Within one-shot HSE06 on r²SCAN+rVV10 orbitals and geometries, a free-standing (100) film of 8 cation layers cut from non-polar orthorhombic (Pbcn) HfO2 (indexed on a 4.9 × 5.7 × 5.2 Å cell, bare) (remark: not checked against measurements) is found to have a surface energy per unit area (mean of both faces) of 1.9 J m-2, a relative energy ΔE referenced to monoclinic P21/c bulk of 516.4 meV per cation and a relative energy of the parent bulk polymorph, referenced to bulk monoclinic P21/c of 65.4 meV per cation.
the gas-phase dissociative electron attachment e⁻ + RhBr(CO) → RhBr⁻ + CO was studied in CCSD(T)//ωB97X-D3(BJ) (remark: not checked against measurements; spin-contaminated), where its minimum energy thermochemically required for the reaction at 0 K equals 0.23 eV.
the reaction RuO3(OH)* → RuO3* + OH* on Ru(10-15) was studied in rev-vdW-DF2 (remark: this method missed its lab check), where its energy barrier for the surface reaction from the adsorbed initial state equals 0.28 eV.
The reaction SiMe3(NHSiMe3) → Si2C5H16N* + CH3* (SiMe3(NHSiMe3) = hexamethyldisilazane) on bare tungsten(110) (in-plane cell area 1.13 nm², pressure of the gas 10 Pa) was studied in transition-state theory on optB88-vdW//r²SCAN+rVV10 (remark: r2SCAN+rVV10 missed its lab check on sticking probabilities; with estimated vibrations), where its decadic logarithm of the rate coefficient in s⁻¹ for reaction out of the adsorbed state at 250 °C equals 6.7.
Within GGA-PBEsol, randomly distributed substitutional Al on Ta sites in cubic TaN (Fm-3m) (Ta-site fraction 24%, overall site fraction 12.0/100) (remark: the perfect host distorts too) is found to have a minimum interatomic distance r$_{min}$ for Al-Al pairs of 2.82 Å, a d$_{min}$(Al–Ta) of 2.94 Å, a d$_{min}$(Al–N) of 1.90 Å, a minimum interatomic distance r$_{min}$ for Ta-Ta pairs of 2.73 Å, a d$_{min}$(Ta–N) of 2.08 Å and a minimum interatomic distance r$_{min}$ for N-N pairs of 2.60 Å.
A surface Si atom (bonded to 3 Ge, and to N of the adsorbate; 0.4 Å below the adsorbate-free surface's top heavy atom) beside reacted SiMe2(NMe2)2 (split into C4H12NSi (on Ge and Si) and C2H6N (on Si)) on bare Si0.5Ge0.5(100), with buckled dimers (p(2×2)) (coverage 0.82 per nm²) was studied in r²SCAN on r²SCAN+rVV10 geometries (remark: one random arrangement of the alloy; other products may be lower), where its initial-state Bader charge of Si (no core hole) equals 1.11 e and its final-state Bader charge of Si, including the core-hole charge equals 0.35 e.
Within RPBE//rev-vdW-DF2, CH$_3$N(CH)CH$_3$(ads) → CH$_3$N(C)CH$_3$(ads) + H(ads) on NiAl(110) with mixed Al/Ni termination is found to have an energy barrier for the surface reaction from the adsorbed initial state of 0.58 eV.
Within r²SCAN + Boltzmann transport with a constant mean free path, orthorhombic Cu$_3$Ba$_2$P$_4$ (Ibam) (r2SCAN-relaxed structure, c < a < b) (remark: this method missed its lab check) is found to have an effective carrier density derived from the magnitude of the averaged Hall coefficient at 295 K of 0.638 ×10²² cm⁻³ and a μ$_H$/λ at 295 K (mean free path λ in nm) of 3.33 cm2/V·s.